First-principles data

revPBE run on rock-salt CaSe (space group Fm-3m) finished: hole mass (harmonic mean over directions) = 0.424 m_e